Calculated properties

GGA-PBEsol predicts that RbScPH (space group P63mc) has a mean electron effective mass of 1.74 electron masses. r2SCAN meta-GGA predicts that OsRe (space group #51) has a density of 21.80 g/cm³, a mean distance to the nearest neighbour of 2.694 Å, a mean distance from Re to its 12 nearest neighbours of 2.725 Å and a mean distance from Os to its 12 nearest neighbours of 2.729 Å.